compound & space group & system & functional & remark & result \\
\hline
W(110) (clean surface) & - & surface W atom (bonded to 10 W, and to C of the adsorbate; level with the adsorbate-free surface's top heavy atom) beside reacted SiMe2(NMe2)2 (split into C5H15N2Si (on W) and CH3 (on W)), adsorbed at a surface density of 0.88 × 10¹⁴ per cm² & r2SCAN on r2SCAN+rVV10 geometries & other products may be lower & Bader charge of W (ground state) 0.23 e; Bader charge of W (with the core hole, counting its charge) -0.36 e \\
OH-terminated m-HfO$_{2}$($\bar{1}$11) (terminal OH: 2.3 nm⁻², bridging OH: 2.3 nm⁻²) & - & W atom (bonded to 6 C) of intact adsorbed W(CO)6, adsorbed at a surface density of 0.76 × 10¹⁴ per cm² & r2SCAN on r2SCAN+rVV10 geometries & a bond of the surface opens & Bader charge of W (ground state) 1.59 e; Bader charge of W (with the core hole, counting its charge) 1.30 e; adsorbate's gain of Bader electrons with the core hole (which overstates the charge transfer) 0.16 \\
monoclinic HfO2(010) between W(110) electrodes & - & W atom (bonded to 2 O at 2.10 to 2.14 Å and 6 W at 2.66 to 3.29 Å; in the electrode's outer plane) in a stack & r²SCAN & one small model of the interface & Bader charge of W (ground state) 0.51 e \\
single W atom on free-standing graphene with a single C vacancy (biaxial tension, 2%) & - & at its final position after adsorption & r2SCAN+rVV10 & - & Bader charge of W 1.32 e; Hirshfeld moment of W 1.49 μB; net spin moment 2 μB; shortest W-C distance 1.93 Å \\
excess W atom in non-crystalline Ru$_{72}$B$_{28}$ & - & relaxed from the largest voids, site-averaged & r²SCAN & a learned potential made the glass & Bader charge of W (at the easiest hop's saddle) 0.99 e; Bader volume of W (at the easiest hop's saddle) 13.2 Å³; magnetic moment of W (at the easiest hop's saddle) 0.0 μB; distance from W to its nearest atom (at the easiest hop's saddle) 2.35 Å \\
W at an Ta site in a-Ni$_{50}$Ta$_{50}$ & - & arithmetic mean over sites & r²SCAN & a learned potential made the glass & Bader charge of W -0.29 e; Bader volume of W 17.8 Å³; magnetic moment of W 0.0 μB; distance from W to its nearest atom 2.48 Å \\
TiSi$_{2}$(001) (Strukturbericht C54, clean surface) & - & W atom (in F4W; bonded to 4 F, and to 2 Si of the surface) of reacted WF6 (split into F4W (on Si and Ti), F (on Si and Ti) and F (on Ti)), adsorbed at a surface density of 0.64 × 10¹⁴ per cm² & r2SCAN on r2SCAN+rVV10 geometries & the thin slab distorts; the surface is metastable, as it has a lower form; other products may be lower & Bader charge of W (ground state) 1.66 e; Bader charge of W (with the core hole, counting its charge) 1.21 e; adsorbate's gain of Bader electrons with the core hole (which overstates the charge transfer) 1.36 \\
2H-WSe2 & P63/mmc & O on Se's site next to interstitial H, 2H polytype, at the measured lattice, charge -1 & r²SCAN & - & Bader charge of W (mean over 3 atoms 2.6 Å from the defect's centre) 1.14 e; Bader charge of Se (mean over 6 atoms 3.2 Å from the defect's centre) -0.58 e; Bader charge of Se (mean over 3 atoms 3.5 Å from the defect's centre) -0.57 e; Bader charge of Se (one atom 3.8 Å from the defect's centre) -0.53 e; Bader charge of W (one atom 4.2 Å from the defect's centre) 1.10 e; Bader charge of W (one atom 5.4 Å from the defect's centre) 1.09 e \\
MoN & Pnma & W diffusing by the vacancy mechanism, Mo-site substitution plus Mo vacancy, b < c < a cell convention & r²SCAN & - & Bader charge of W (in the lowest state) 1.86 e; magnetic moment of W (in the lowest state) 0.0 μB; relaxation volume (in the lowest state) -4.9 Å³; shortest W-N distance (in the lowest state) 2.12 Å; shortest W-Mo distance (in the lowest state) 2.59 Å \\
Ir & Fm$\bar{3}$m & substitutional W on the Ir site at the (111) intrinsic stacking fault & r²SCAN & - & Bader charge of W (on the site nearest the fault plane) 1.36 e; distance from W to its nearest atom (on the site nearest the fault plane) 2.696 Å; Bader charge of W (far from the fault) 1.36 e; distance from W to its nearest atom (far from the fault) 2.699 Å; relaxation volume (far from the fault) 1.3 Å³ \\
amorphous SiO$_{2}$ with a surface OH density of 4.1 nm⁻² & - & W atom (in F3W; bonded to 3 F, and to 3 O of the surface) of the adsorbed product of the step O-H* + (O)2WF4* → (O)3WF3* + HF (earlier: WF6 binds at O-H and loses F as HF, then the grafted group loses F as HF to another O-H), adsorbed at a surface density of 0.69 × 10¹⁴ per cm² & r2SCAN on r2SCAN+rVV10 geometries & one small patch, and a learned potential made the glass; the surface is metastable, as it has a lower form; the product may have lower forms & Bader charge of W (ground state) 3.28 e \\
1H-MoTe$_{2}$ monolayer, free-standing, with one top-side Te point vacancy and one W atom & - & as adsorbed, bottom-side approach & r2SCAN+rVV10 & - & Bader charge of W 0.37 e; Hirshfeld moment of W 3.80 μB; net spin moment 6 μB; shortest W-Te distance 2.65 Å; shortest W-Mo distance 3.27 Å \\